| formula | space group | method | result |
|---|---|---|---|
| ZnGeAsP | R3m | r2SCAN | σ_abs/V for a small spherical nanoparticle in water at λ = 400–700 nm 5.5 μm²/μm³; σ_abs/V for a small spherical nanoparticle in water at λ = 700–1350 nm 2.1 μm²/μm³ |
| LaAu2Zn4 | P42/mnm | r2SCAN | unscreened plasma frequency 3.98 eV; √⟨v_F²⟩ 6.22 ×10⁵ m/s; λ × ρ0 21.2 ×10⁻¹⁶ Ω m²; lowest Drude plasma frequency 3.64 eV; maximum plasma energy ħω_p 4.60 eV; resistivity–mean free path product along the best axis 18.2 ×10⁻¹⁶ Ω m² |
| FrKMnBr4 | P2_1/m | r²SCAN+U+rVV10 | max. atomic-sphere spin moment ms 4.37 μB |
| AgCuF3 | P-1 | r2SCAN | per-atom electron population of the occupied Ag(4d) states 10; centroid of the occupied Ag 4d PDOS (E_VBM = 0) -0.92 eV; per-atom electron population of the occupied Cu(3d) states 9.1; centroid of the occupied Cu 3d PDOS (E_VBM = 0) -1.97 eV; per-atom electron population of the occupied F(2p) states 5.7; centroid of the occupied F 2p PDOS (E_VBM = 0) -4.31 eV |
| Sr2YOsO6 | P2_1/c | r²SCAN shifted to the HSE06 gap | theoretical energy difference ΔE (absorption onset minus band gap) 0.63 eV; direct-transition absorption onset at α = 10 × 10⁴ cm⁻¹ 2.98 eV; linear absorption coefficient (direct transitions, 589 nm) 0.00 per μm; ideal PCE at 0.5 μm absorber thickness (direct transitions only) 6.1 % |
| NiZnSi | Pnma | r2SCAN | mean Bader basin volume V_Bader of Ni 12.8 Å³; mean Bader basin volume V_Bader of Zn 11.8 Å³; mean Bader basin volume V_Bader of Si 13.1 Å³ |
| K2S3 | Cmc2_1 | r²SCAN+rVV10 | S–S nearest-neighbor distance 2.09 angstrom; distance between the nearest potassium and sulfur atoms 3.08 angstrom |
| KLiY2Cl8 | P2/m | r²SCAN+rVV10 shifted to the HSE06 gap | long-wavelength limit of the optical refractive index n∞ 1.70; high-frequency dielectric constant ε∞ 2.89; 589 nm refractive index 1.73; birefringence Δn at long wavelengths 0.065; refractive-index anisotropy at 589 nm 0.072; Abbe number 40 |
| Na2SiO2(OH)2·5H2O | P2_1 | HSE06 | theoretical min. direct gap 6.77 eV; theoretical band gap in the presence of spin-orbit coupling 6.64 eV |
| K3AgH4 | Imm2 | r2SCAN | b-axis hole mass mh,b 2.3 m_e; hole effective mass along the a axis 2.9 m_e; effective mass of holes in the c direction 4.5 m_e |
| Ho3PON4 | I4/mcm | r2SCAN | elastic stiffness constant C11 330 GPa; elastic stiffness constant C12 109 GPa; elastic stiffness constant C13 127 GPa; elastic stiffness constant C33 385 GPa; elastic stiffness constant C44 154 GPa; elastic stiffness constant C66 126 GPa |
| Mg8In2Ga3 | Cmmm | r2SCAN | average QTAIM charge of Mg 1.44 e; average QTAIM charge of In -2.63 e; average QTAIM charge of Ga -2.10 e |